Calculated properties

* atomic iodine overlayer on the Si/Ti-terminated (131) surface of C54-phase TiSi$_2$ (a < b < c setting), slab cell with a surface area of 1.11 nm²: RPBE//rev-vdW-DF2 (remark: not checked against measurements) mean reaction energy per adsorbate for forming the adlayer from I2(g), at 0.9 nm⁻² -1.70 eV, mean reaction energy per adsorbate for forming the adlayer from I2(g), at 1.8 nm⁻² -1.66 eV, mean reaction energy per adsorbate for forming the adlayer from I2(g), at 2.7 nm⁻² -1.64 eV, mean reaction energy per adsorbate for forming the adlayer from I2(g), at 3.6 nm⁻² -1.53 eV, mean reaction energy per adsorbate for forming the adlayer from I2(g), at 4.5 nm⁻² -1.47 eV, mean reaction energy per adsorbate for forming the adlayer from I2(g), at 5.4 nm⁻² -1.42 eV
* adlayer of tmm on Ru(10-11), 0.93 nm² cell, tmm: trimethylenemethane: optB88-vdW//rev-vdW-DF2 mean energy of formation per adsorbate from CH$_4$(g) and H$_2$(g) at 1.1 per nm² 2.12 eV, mean energy of formation per adsorbate from CH$_4$(g) and H$_2$(g) at 2.2 per nm² 2.32 eV, mean energy of formation per adsorbate from CH$_4$(g) and H$_2$(g) at 3.2 per nm² 2.39 eV, mean energy of formation per adsorbate from CH$_4$(g) and H$_2$(g) at 4.3 per nm² 2.94 eV
* an adlayer of atomic P on Al/Ir-terminated IrAl(110), 1.02 nm² cell: optB88-vdW//rev-vdW-DF2 (remark: not checked against measurements) mean energy of formation per adsorbate from PH$_3$(g) and H$_2$(g) at 13.7 per nm² -0.63 eV, mean energy of formation per adsorbate from PH$_3$(g) and H$_2$(g) at 15.6 per nm² -0.55 eV
* an adlayer of atomic Al on Mo(110), 1.12 nm² cell: optB88-vdW//rev-vdW-DF2 (remark: not checked against measurements) E$_f$ per adsorbate at 0.9 nm⁻² (average, referenced to bulk Al) -0.60 eV, E$_f$ per adsorbate at 10.7 nm⁻² (average, referenced to bulk Al) -0.90 eV, E$_f$ per adsorbate at 12.5 nm⁻² (average, referenced to bulk Al) -0.85 eV, E$_f$ per adsorbate at 14.3 nm⁻² (average, referenced to bulk Al) -0.82 eV